Simulation summary

PBEsol predicts that monoclinic B5P3As2 (space group C2) (remark: doubtful) has an electron effective mass m* of 0.30 m_e.
r2SCAN predicts that corundum-type Mg4Ta2O9 (at 12 GPa) has an electron effective mass m* of 1.23 m_e.
HSE06+D3 predicts that C2N4O4S3 (space group C2/c) (at 3 GPa) has an electron effective mass m* of 2.61 m_e.
LAK predicts that cubic KNbO3 (space group Pm-3m) (remark: doubtful) has an electron effective mass m* of 0.44 m_e.
optB88-vdW gives InAsSSe2 (space group P3m1) an electron effective mass m* of 0.21 m_e.
LDA gives monoclinic Si2HCl5 (space group P21/c) (+3.6% strain along the [001] axis, no transverse cell relaxation) an electron effective mass m* of 2.40 m_e.
HSE06 gives rhombohedral LaInS2 (space group R-3m) (at 0.5 GPa) an electron effective mass m* of 1.04 m_e.
r2SCAN gives orthorhombic Ca3ScNP2 (space group Immm) an electron effective mass m* of 0.28 m_e.
TASK gives tetragonal BeNa2F4 (space group I-42m) an electron effective mass m* of 0.66 m_e.
PBEsol predicts that tetragonal Cd5OTe4 (space group I-4m2) (at 1 GPa) has an electron effective mass m* of 0.05 m_e.
r2SCAN+D3(BJ) gives C10H6Se2 (space group P-1) (at 1.5 GPa) an electron effective mass m* of 1.17 m_e.
Measurements on unstrained CdS (hexagonal, P63mc) find an electron mass of 0.21 m_e. LDA predicts that hawleyite (CdS) ([110]–[001] shear strain: +2.25%) has an electron effective mass m* of 0.10 m_e.
PBEsol gives trigonal CsGeO6Cl (space group P312) an electron effective mass m* of 0.71 m_e.
PBEsol predicts that trigonal MgGeZn4O6 (space group P3) (constrained to the MgCdZn4O6 lattice) (remark: doubtful: a control may not isolate what it is meant to, or may not be quite as described) has an electron effective mass m* of 0.94 m_e.
HSE06 gives monoclinic Ag2CdSiS2Se2 (space group C2) (+1.6% strain along the [010] axis, no transverse cell relaxation) an electron effective mass m* of 0.18 m_e.
MVS predicts that rhombohedral CdAlPTe (space group R3m) (remark: doubtful) has an electron effective mass m* of 0.37 m_e.
LDA predicts that triclinic C17H15NO4 (space group P1) has an electron effective mass m* of 4.47 m_e.
r2SCAN+D3(BJ) gives rhombohedral H6SeSBr2 (space group R3m) (+1% equibiaxial strain in (0001)) (remark: doubtful: it relaxed to a cell whose proportions differ from the given one's by over 8%) an electron effective mass m* of 0.52 m_e.
AM05 predicts that hexagonal Ba3As2P (space group P-62m) has an electron effective mass m* of 0.25 m_e.
rVV10 gives triclinic C12H8N2O4 (space group P-1) an electron effective mass m* of 0.93 m_e.
PBEsol gives trigonal Ag3AlGa2S6 (space group P31c) an electron effective mass m* of 0.34 m_e.
HSE06 predicts that MgZnS2 (space group Pmc21) (-3.6% uniaxial strain along [010]) has an electron effective mass m* of 0.24 m_e.
rVV10 gives monoclinic C5H4Cl2OS2 (space group C2/c) an electron effective mass m* of 1.25 m_e.
rVV10 gives monoclinic C2H6Zn (space group P21/c) (at 1 GPa) an electron effective mass m* of 0.97 m_e.